First-principles data

LDA predicts that Ga₃Ti (Pm3̄m) has a calculated energy band gap of 0.00 eV. Experimentally, Ga3Ti (tetragonal, I4/mmm) has a band gap of 0 eV (a metal, no gap).